| compound | symmetry | case | functional | remark | result | experiment |
|---|---|---|---|---|---|---|
| MgZnGeSe4 | I-4 | - | PET-MAD-S 1.6 (machine-learned potential) | - | C44 28.82 GPa; VRH Poisson's ratio 0.277; longitudinal wave velocity of the polycrystalline aggregate 3.660 km s⁻¹; polycrystalline transverse sound velocity 2.031 km s⁻¹; Debye temperature from elastic constants 227.3 K | - |
| AlB2-type MnB$_{2}$ | - | +1.5% axial strain along [1$\bar{1}$00] at fixed cross-section | r²SCAN | - | near-Fermi-level density of states (DOS, window half-width ≈ 0.4 eV) 0.141 states/eV per atom; maximum phonon frequency at Γ (simulation cell) 891.8 cm^-1; largest local spin magnetic moment μ$_{spin}$ 3.036 μ_B; strain-induced change in total energy 2.998 meV per atom; uniaxial stress (+ tensile, − compressive) 7.953 GPa | unstrained MnB2 (P6/mmm): ordered moment 2.6 μB (for Mn, 77 K) |
| Hg$_{4}$ZnSe$_{2}$Te$_{3}$ | R3m, No. 160 | - | HSE03 | - | calculated E$_{g}$ 0.00 eV | - |
| MgPbS$_{2}$ | C2/m, No. 12 | - | PBEsol | - | polycrystalline transverse sound velocity 2.490 km s⁻¹; Debye temperature from elastic constants 296.2 K | - |
| CsRbCaH$_{4}$ | I4mm, No. 107 | - | HSE06 | - | calculated smallest valence-to-conduction band gap at the same k-point 4.184 eV | - |
| ZnIn$_{3}$AsTe$_{4}$ | P1, No. 1 | - | HISS | - | calculated smallest valence-to-conduction band gap at the same k-point 1.822 eV; hole effective mass (harmonic mean over directions) 0.232 mₑ; arithmetic mean of the Voigt and Reuss shear moduli 20.57 GPa; Hill-averaged Young's modulus 51.29 GPa; VRH Poisson's ratio 0.246; longitudinal wave velocity of the polycrystalline aggregate 3.285 km s⁻¹ | - |
| Sr$_{2}$CdAu | Amm2, No. 38 | - | PBEsol | - | atomic volume 31.0 Å3/atom | - |
| Mg$_{2}$HgZn$_{2}$Se$_{5}$ | R3m, No. 160 | - | PBEsol | - | C13 36.84 GPa; C33 93.17 GPa; C44 14.11 GPa; VRH Poisson's ratio 0.352; longitudinal wave velocity of the polycrystalline aggregate 3.875 km s⁻¹; polycrystalline transverse sound velocity 1.852 km s⁻¹ | - |
| Li$_{5}$TlO$_{4}$ | P2/m, No. 10 | - | SevenNet-l3i5 (machine-learned potential) | - | K$_{0}$ 73 GPa | - |
| SrSe3 | P-421m | - | PBEsol | - | atomic volume 24.6 Å3/atom | - |
| Ba2RhVO6 | Fm-3m | - | r²SCAN | doubtful | conduction-band effective mass 0.32 mₑ | - |
| Al$_{3}$GaO$_{6}$ | Pc, No. 7 | -2% strain applied along the [010] axis | r²SCAN | - | lattice constant a 4.855 angstrom; unit-cell edge length b 4.878 angstrom; unit cell dimension c 8.636 angstrom; D$_{calc}$ 4.831 g/cm³; ⟨d$_{NN}$⟩ 1.863 angstrom; minimum distance from O to its nearest neighbors 1.830 angstrom | - |
| Y$_{3}$Sb$_{2}$S | P$\bar{3}$m1, No. 164 | - | PBEsol | - | lowest zone-centre optic mode frequency (negative when imaginary) 88.80 cm^-1; ρ$_{ab}$ (phonon-limited, 300 K) 31.35 μΩ cm; c-axis ρ$_{e}$-ph at 300 K 56.69 μΩ cm; electron-phonon coupling strength λ 0.314; electronic mean free path ℓ at 300 K 7.756 nm | - |
| Pb4SnSTe4 | R-3m | +1% biaxial strain in the (10-10) plane | HSE06 | - | calculated E$_{g}$ 0.64 eV | - |
| CsNaLiLaI6 | R3 | - | PBEsol | - | formation energy from the elements -1.57 eV atom⁻¹ | - |
| Mg$_{6}$CuAg | I4/mmm, No. 139 | - | PBEsol | without LO-TO splitting | highest-frequency Γ mode without LO–TO splitting 253 cm^-1 | - |
| LaMn$_{2}$AlGaGe | P4mm, No. 99 | - | HSE06 | doubtful: it relaxed to a cell whose proportions differ from the given one's by over 8% | formation energy from the elements -0.25 eV atom⁻¹ | - |
| Pt$_{2}$Si$_{2}$S$_{5}$O | Cm, No. 8 | - | r²SCAN+rVV10 | - | calculated E$_{g}$ 1.59 eV | - |
| SrB2SiO6 | R-3 | - | r²SCAN | - | formation energy from the elements -2.90 eV atom⁻¹ | - |
| SiC | Cmmm, No. 65 | - | r²SCAN+D3(BJ) | - | lowest zone-centre optic mode frequency (negative when imaginary) 254.3 cm^-1 | - |
| Ga2Al5As5Sb2 | R3m | - | optB88-vdW | doubtful: it includes the strain energy of another functional's geometry | formation energy from the elements -0.42 eV atom⁻¹ | - |
| Ru$_{2}$PtNi | P4mm, No. 99 | - | r²SCAN | - | ρ$_{ab}$ (phonon-limited, 300 K) 12.59 μΩ cm; c-axis ρ$_{e}$-ph at 300 K 18.13 μΩ cm; electron-phonon coupling strength λ 0.565; electronic mean free path ℓ at 300 K 4.367 nm | - |
| MgCd$_{2}$ZnO$_{4}$ | P3m1, No. 156 | - | PBEsol | - | K$_{0}$ 112 GPa | - |
| ScZrRu$_{2}$ | Fm$\bar{3}$m, No. 225 | - | PET-OMAD-S (machine-learned potential) | - | arithmetic mean of the Voigt and Reuss shear moduli 69.30 GPa; Hill-averaged Young's modulus 182.0 GPa; C11 304.1 GPa; C12 91.60 GPa; C44 51.72 GPa; VRH Poisson's ratio 0.313 | - |